formula; system; theory; remark; thermochemical onset at 0 K [eV]
gas-phase ion-pair formation e⁻ + TiF4(NCMe) → TiF3(NCMe)⁺ + F⁻ + e⁻; NCMe: acetonitrile; CCSD(T)//ωB97X-D3(BJ); "not checked against measurements; some of this molecule's thresholds have a large triples correction"; 8.96
gas-phase ion-pair formation e⁻ + Mo(PMe3)2 → Mo(PMe3)⁻ (as loosely held pieces) + PMe3⁺ + e⁻; -; PBE0-D3(BJ)//ωB97X-D3(BJ); not checked against measurements; 8.35
gas-phase dissociative electron attachment e⁻ + BMe2(acac) → BMe2 + acac⁻; acac: acetylacetonato; r2SCAN-D4//ωB97X-D3(BJ); not checked against measurements; 2.67
gas-phase dissociative electron attachment e⁻ + CuCl(py) → Cu(py) + Cl⁻; py: pyridine; CCSD(T)//ωB97X-D3(BJ); not checked against measurements; 1.61
gas-phase ion-pair formation e⁻ + Mn(OH)(Me-amd) → Mn(Me-amd)⁺ + OH⁻ + e⁻; Me-amd: N,N'-dimethylacetamidinato; PBE0-D3(BJ)//ωB97X-D3(BJ); not checked against measurements; 8.66
gas-phase dissociative ionization e⁻ + Sc(iPr)Cl2 → Sc(iPr)Cl⁺ + Cl + 2 e⁻; -; B2GP-PLYP-D3(BJ)//ωB97X-D3(BJ); not checked against measurements; 11.20
gas-phase electron-impact dissociative ionization ZrF₄(CO) + e⁻ → F⁺ + ZrF₃(CO) + 2e⁻; -; CCSD(T)//ωB97X-D3(BJ); not checked against measurements; 23.98
the gas-phase dissociative electron attachment e⁻ + Mg(SiMe3)Cl → MgCl + SiMe3⁻; -; B2GP-PLYP-D3(BJ)//ωB97X-D3(BJ); not checked against measurements; 1.60
gas-phase dissociative electron attachment e⁻ + Mg(SiMe3)2 → Mg(SiMe3) + SiMe3⁻; -; B2GP-PLYP-D3(BJ)//ωB97X-D3(BJ); not checked against measurements; 1.47
the gas-phase dissociative ionization e⁻ + Ti(NH2)(NMe2) → Ti(NH2) + NMe2⁺ (rearranged) + 2 e⁻; -; CCSD(T)//ωB97X-D3(BJ); "not checked against measurements; a structure keeps a stray imaginary mode"; 9.54
the gas-phase dissociative electron attachment e⁻ + GaMe3(thf) → GaMe2(thf) + CH3⁻; thf: tetrahydrofuran; PBE0-D3(BJ)//ωB97X-D3(BJ); not checked against measurements; 3.35
electron attachment to an isolated Sn(O₂CH)₂ molecule with dissociation into neutral Sn(O₂CH) and the O₂CH⁻ anion; -; CCSD(T)//ωB97X-D3(BJ); not checked against measurements; 0.84